Computed values

Calculations on bis(ethylcyclopentadienyl)ruthenium adsorbed on a full inhibitor layer of butylphosphonic acid (bound by BuPO3H2 + OH* → PC4H10O3* + H2O; 4.7 per nm²), less one molecule per cell, on amorphous Ta2O5 with 4.7×10¹⁴ OH/cm² (slab cell with a surface area of 1.27 nm²) with optB88-vdW//r²SCAN+rVV10 (remark: not checked against measurements; one patch of a glass that a learned potential made; the reference layer relaxed to a lower form; the slab has a lower form) yield a molecular adsorption energy (negative if bound) of -1.01 eV.
Calculations on a substitutional Cr impurity at the Cd site (Cr(Cd)) in wurtzite cadmium(II) sulfide with DD-RSH-CAM yield a distance from the Cr atom to its nearest neighbour, S (charge +1) of 2.33 Å, a displacement of the Cr atom from the lattice site (charge +1) of 0.11 Å, a distance from the Cr atom to its nearest neighbour, S (charge 0) of 2.45 Å and a displacement of the Cr atom from the lattice site (charge 0) of 0.01 Å.